Computed values

Crystal; Case; Method; Remark; Result
amorphous SiO2 with 4.1 OH/nm²; "reaction [CHO2]* + Ru(EtCp)2 → EtCp* + [CHO2]Ru(EtCp) (Ru(EtCp)2 = bis(ethylcyclopentadienyl)ruthenium) at a full inhibitor layer of HCOOH (bound by HCOOH + OH* → CHO2* + H2O; 4.1 per nm²), 10 Pa gas pressure, 1.45 nm² cell"; transition-state theory on ωB97M-V//r2SCAN+rVV10; "not checked against measurements; from a constrained structure, not a true saddle; one patch of a glass that a learned potential made; the slab has a lower form; with estimated vibrations"; "log10(r_net / s⁻¹) per site at 150 °C, competing reactions neglected -37.5; log10(r_net / s⁻¹) per site at 250 °C, competing reactions neglected -31.0; log10(r_net / s⁻¹) per site at 350 °C, competing reactions neglected -26.5"
amorphous WO3 with an OH density of 4.1 nm⁻², as a model of native W oxide; "reaction MoCl5 → MoCl4* + Cl* at a full inhibitor layer of bis(dimethylamino)dimethylsilane (bound by SiMe2(NMe2)2 + 2 H* → SiC4H13N* + C2H7N; 2.0 per nm²), 10 Pa gas pressure, 1.46 nm² cell"; transition-state theory on optB88-vdW//r2SCAN+rVV10; "not checked against measurements; a product has no bond to the surface, and might desorb; from a constrained structure, not a true saddle; one patch of a glass that a learned potential made; other bonds change too; the product can fall back, so it assumes a further step that takes 1 s; the reference layer relaxed to a lower form; with estimated vibrations"; "log10(r_net / s⁻¹) per site at 250 °C, competing reactions neglected -2.6; log10(r_net / s⁻¹) per site at 400 °C, competing reactions neglected -5.0; log10(r_net / s⁻¹) per site at 550 °C, competing reactions neglected -6.5"
clean Mo(110) surface; "reaction MoO2Cl2 → MoO2Cl* + Cl* at a full inhibitor layer of trimethoxy(propyl)silane (bound by Si(nPr)(OMe)3 → SiC5H13O2* + CH2O* + ½ H2; 2.0 per nm²), 10 Pa gas pressure, 1.54 nm² cell"; transition-state theory on optB88-vdW//r2SCAN+rVV10; "not checked against measurements; from a constrained structure, not a true saddle; the adsorbed precursor is ionized, so this holds only at about one per cell; the inhibitors move aside, over an unknown barrier; the product can fall back, so it assumes a further step that takes 1 s; the top may be a constrained point on the way into the layer; with estimated vibrations"; "log10(r_net / s⁻¹) per site at 250 °C, competing reactions neglected 3.4; log10(r_net / s⁻¹) per site at 400 °C, competing reactions neglected 2.4; log10(r_net / s⁻¹) per site at 550 °C, competing reactions neglected -0.3"
bare W(110); "reaction HfCp2Me2 → Hf(C5H5)2Me* + Me* (HfCp2Me2 = bis(cyclopentadienyl)dimethylhafnium) at a full inhibitor layer of pyridine (bound by pyridine → C5H4N* + ½ H2; 4.7 per nm²), 1.48 nm² cell, gas at 10 Pa"; transition-state theory on r2SCAN+rVV10; "not checked against measurements; a higher saddle may lie on the way; the reference layer relaxed to a lower form; with estimated vibrations"; "log10(r_net / s⁻¹) per site at 150 °C, competing reactions neglected -34.4; log10(r_net / s⁻¹) per site at 250 °C, competing reactions neglected -28.6; log10(r_net / s⁻¹) per site at 350 °C, competing reactions neglected -24.6"
amorphous HfO2 with 6.7 OH/nm²; "reaction [C4H10O3P]H* + Hf(NMe2)4 → [C4H10O3P]Hf(NMe2)3* + HNMe2 (Hf(NMe2)4 = tetrakis(dimethylamido)hafnium) at a full inhibitor layer of butylphosphonic acid (bound by BuPO3H2 + OH* → PC4H10O3* + H2O; 3.3 per nm²), 10 Pa gas pressure, 1.19 nm² cell"; transition-state theory on optB88-vdW//r2SCAN+rVV10; "not checked against measurements; from a constrained structure, not a true saddle; one patch of a glass that a learned potential made; the separated products may be too high; the top may be a constrained point on the way into the layer; with estimated vibrations"; "log10(r_net / s⁻¹) per site at 150 °C, competing reactions neglected -1.0; log10(r_net / s⁻¹) per site at 250 °C, competing reactions neglected -2.3; log10(r_net / s⁻¹) per site at 350 °C, competing reactions neglected -3.1"
amorphous Si3N4 with 4.3 NH2 and 4.3 NH per nm²; "reaction Hthd → thd* + H* (by O-H scission, opening one of the surface's Si-N bonds; Hthd = 2,2,6,6-tetramethyl-3,5-heptanedione (enol)), 2.33 nm² cell, gas at 10 Pa"; transition-state theory on optB88-vdW//r2SCAN+rVV10; "r2SCAN+rVV10 missed its lab check on sticking probabilities; its edge-sharing tetrahedra may be unusually reactive; one patch of a glass that a learned potential made; the product can fall back, so it assumes a further step that takes 1 s; the slab has a lower form; with estimated vibrations"; "log10(r_net / s⁻¹) per site at 150 °C, competing reactions neglected -6.6; log10(r_net / s⁻¹) per site at 250 °C, competing reactions neglected -8.2; log10(r_net / s⁻¹) per site at 350 °C, competing reactions neglected -9.4; log10(r_net / s⁻¹) per site at 450 °C, competing reactions neglected -10.2"
clean Ru(0001) surface; reaction Ru(EtCp)2 → Ru(EtCp)* + EtCp* (Ru(EtCp)2 = bis(ethylcyclopentadienyl)ruthenium), 10 Pa gas pressure, 1.01 nm² cell; transition-state theory on r2SCAN+rVV10; "this method missed its lab check on sticking probabilities; a higher saddle may lie on the way; a structure isn't fully relaxed; crowded by its periodic images; the adsorbed molecule has a nearly broken bond; with estimated vibrations"; "log10(r_net / s⁻¹) per site at 150 °C, competing reactions neglected -6.0; log10(r_net / s⁻¹) per site at 250 °C, competing reactions neglected -2.3; log10(r_net / s⁻¹) per site at 350 °C, competing reactions neglected 0.1; log10(r_net / s⁻¹) per site at 450 °C, competing reactions neglected 1.9"
hydroxylated m-ZrO2(-111) with 4.5 bridging OH/nm²; "reaction [C4H9O]* + Ru(tmm)(CO)3 → [C4H9O]Ru(tmm)(CO)2* + CO (Ru(tmm)(CO)3 = tricarbonyl(trimethylenemethane)ruthenium) at a full inhibitor layer of butanal (bound by butanal + H* → C4H9O*; 3.0 per nm²), less one molecule per cell,, 10 Pa gas pressure, 1.33 nm² cell"; transition-state theory on rev-vdW-DF2//r2SCAN+rVV10; "not checked against measurements; an unconfirmed saddle; the separated products may be too high; with estimated vibrations"; "log10(r_net / s⁻¹) per site at 150 °C, competing reactions neglected -16.1; log10(r_net / s⁻¹) per site at 250 °C, competing reactions neglected -13.3; log10(r_net / s⁻¹) per site at 350 °C, competing reactions neglected -11.4"
bare Pt(111); "reaction Ru(dmbd)(CO)3 → C9H9O3Ru* + H* (by C-H scission; Ru(dmbd)(CO)3 = tricarbonyl(2,3-dimethylbutadiene)ruthenium), 1.07 nm² cell, gas at 10 Pa"; transition-state theory on r2SCAN+rVV10; "this method missed its lab check on sticking probabilities; assumes that the H is carried off; its electronic state is in doubt; the adsorbed molecule has a nearly broken bond; with estimated vibrations"; "log10(r_net / s⁻¹) per site at 150 °C, competing reactions neglected 4.2; log10(r_net / s⁻¹) per site at 250 °C, competing reactions neglected 4.1; log10(r_net / s⁻¹) per site at 350 °C, competing reactions neglected 4.1; log10(r_net / s⁻¹) per site at 450 °C, competing reactions neglected 4.1"
clean Cu(111) surface; "reaction [CH3O3S]* + Ru(EtCp)2 → EtCp* + [CH3O3S]Ru(EtCp) (Ru(EtCp)2 = bis(ethylcyclopentadienyl)ruthenium) at a full inhibitor layer of methanesulfonic acid (bound by MeSO3H → CH3SO3* + ½ H2; 5.4 per nm²), 10 Pa gas pressure, 1.48 nm² cell"; transition-state theory on r2SCAN+rVV10; "not checked against measurements; a higher saddle may lie on the way; a surface atom is drawn up, over an unknown barrier; an inhibitor lifts off the surface, over an unknown barrier; from a constrained structure, not a true saddle; the reference layer relaxed to a lower form; the true top may be higher; with estimated vibrations"; "log10(r_net / s⁻¹) per site at 150 °C, competing reactions neglected -41.5; log10(r_net / s⁻¹) per site at 250 °C, competing reactions neglected -33.7; log10(r_net / s⁻¹) per site at 350 °C, competing reactions neglected -28.3"
amorphous Al2O3 with 7.2 OH per nm²; "reaction [C2H5S]* + Mo(CO)6 → [C2H5S]Mo(CO)5* + CO at a full inhibitor layer of ethanethiol (bound by EtSH + OH* → C2H5S* + H2O; 4.5 per nm²), less one molecule per cell,, 1.11 nm² cell, gas at 10 Pa"; transition-state theory on rev-vdW-DF2//r2SCAN+rVV10; "not checked against measurements; one patch of a glass that a learned potential made; the slab has a lower form; with estimated vibrations"; "log10(r_net / s⁻¹) per site at 150 °C, competing reactions neglected -9.8; log10(r_net / s⁻¹) per site at 250 °C, competing reactions neglected -7.9; log10(r_net / s⁻¹) per site at 350 °C, competing reactions neglected -6.6"
bare Co(0001); reaction HfCp(OMe)3 → Hf(C5H5)(OMe)2* + OMe* (HfCp(OMe)3 = (cyclopentadienyl)trimethoxohafnium), 0.84 nm² cell, gas at 10 Pa; transition-state theory on r2SCAN+rVV10; "this method missed its lab check on sticking probabilities; crowded by its periodic images; the product can fall back, so it assumes a further step that takes 1 s"; "log10(r_net / s⁻¹) per site at 150 °C, competing reactions neglected -0.7; log10(r_net / s⁻¹) per site at 250 °C, competing reactions neglected -0.6; log10(r_net / s⁻¹) per site at 350 °C, competing reactions neglected -1.6; log10(r_net / s⁻¹) per site at 450 °C, competing reactions neglected -3.7"
OH-terminated wz-CoO(0001), 5.7 bridge-bonded OH per nm², a model for cobalt's native oxide; "reaction [C5H7O2]* + MoCl5 → Cl* + [C5H7O2]MoCl4* at a full inhibitor layer of acetylacetone (enol) (bound by Hacac + OH* → C5H7O2* + H2O; 2.8 per nm²), less one molecule per cell,, 10 Pa gas pressure, 1.40 nm² cell"; transition-state theory on rev-vdW-DF2//r2SCAN+rVV10; "not checked against measurements; in the adsorbed product the ligand only bridges to the surface; its electronic state is in doubt; other bonds change too; the product can fall back, so it assumes a further step that takes 1 s; this method nearly closes the oxide's gap; with estimated vibrations"; "log10(r_net / s⁻¹) per site at 250 °C, competing reactions neglected -10.6; log10(r_net / s⁻¹) per site at 400 °C, competing reactions neglected -8.1; log10(r_net / s⁻¹) per site at 550 °C, competing reactions neglected -6.5"
amorphous Ta2O5 with 4.7 OH/nm²; reaction O-H* + HfCp(OMe)3 → O-Hf(C5H5)(OMe)2* + MeOH (HfCp(OMe)3 = (cyclopentadienyl)trimethoxohafnium), 10 Pa gas pressure, 1.27 nm² cell; transition-state theory on HSE06-D3(BJ)//r2SCAN+rVV10; "r2SCAN+rVV10 missed its lab check on sticking probabilities; includes a rearrangement of the surface; one patch of a glass that a learned potential made; the slab has a lower form; with estimated vibrations"; "log10(r_net / s⁻¹) per site at 150 °C, competing reactions neglected 4.1; log10(r_net / s⁻¹) per site at 250 °C, competing reactions neglected 4.1; log10(r_net / s⁻¹) per site at 350 °C, competing reactions neglected 4.1; log10(r_net / s⁻¹) per site at 450 °C, competing reactions neglected 4.0"
amorphous TiO2 with 4.1 OH/nm²; "reaction O-H* + HfCl4 → O-HfCl3* + HCl at a full inhibitor layer of butylphosphonic acid (bound by BuPO3H2 + OH* → PC4H10O3* + H2O; 3.4 per nm²), less one molecule per cell,, 10 Pa gas pressure, 1.46 nm² cell"; transition-state theory on rev-vdW-DF2//r2SCAN+rVV10; "not checked against measurements; from a constrained structure, not a true saddle; one patch of a glass that a learned potential made; the products lie above the transition state; the reference layer relaxed to a lower form; with estimated vibrations"; "log10(r_net / s⁻¹) per site at 150 °C, competing reactions neglected -12.2; log10(r_net / s⁻¹) per site at 250 °C, competing reactions neglected -8.8; log10(r_net / s⁻¹) per site at 350 °C, competing reactions neglected -7.1"
bare TiN(100); "reaction Ru(EtCp)(dmpd) → Ru(EtCp)* + dmpd* (Ru(EtCp)(dmpd) = (2,4-dimethylpentadienyl)(ethylcyclopentadienyl)ruthenium) at a full inhibitor layer of aniline (bound by aniline → C6H6N* + ½ H2; 4.5 per nm²), 1.78 nm² cell, gas at 10 Pa"; transition-state theory on optB88-vdW//r2SCAN+rVV10; "not checked against measurements; a surface atom is drawn up, over an unknown barrier; from a constrained structure, not a true saddle; its electronic state is in doubt; the final products' energy is unknown; with estimated vibrations"; "log10(r_net / s⁻¹) per site at 150 °C, competing reactions neglected -69.9; log10(r_net / s⁻¹) per site at 250 °C, competing reactions neglected -56.8; log10(r_net / s⁻¹) per site at 350 °C, competing reactions neglected -47.9"
Cu2O(100) with 5.6 bridging OH per nm² (a model of copper's native oxide); "reaction [C4H9S]* + HfCl4 → Cl* + [C4H9S]HfCl3 at a full inhibitor layer of butanethiol (bound by BuSH + OH* → C4H9S* + H2O; 5.6 per nm²), 1.43 nm² cell, gas at 10 Pa"; transition-state theory on HSE06-D3(BJ)//r2SCAN+rVV10; "not checked against measurements; from a constrained structure, not a true saddle; the final products' energy is unknown; with estimated vibrations"; "log10(r_net / s⁻¹) per site at 150 °C, competing reactions neglected -39.9; log10(r_net / s⁻¹) per site at 250 °C, competing reactions neglected -32.3; log10(r_net / s⁻¹) per site at 350 °C, competing reactions neglected -27.1"
bare C54-TiSi2(001) slab; "reaction Mo(NMe2)4 → C8H23MoN4* + H* (by C-H scission; Mo(NMe2)4 = tetrakis(dimethylamido)molybdenum), 10 Pa gas pressure, 1.57 nm² cell"; transition-state theory on r2SCAN+rVV10; "this method missed its lab check on sticking probabilities; assumes that the H is carried off; other bonds change too; the slab has a lower form"; "log10(r_net / s⁻¹) per site at 150 °C, competing reactions neglected 4.1; log10(r_net / s⁻¹) per site at 250 °C, competing reactions neglected 4.1; log10(r_net / s⁻¹) per site at 350 °C, competing reactions neglected 4.1; log10(r_net / s⁻¹) per site at 450 °C, competing reactions neglected 4.1"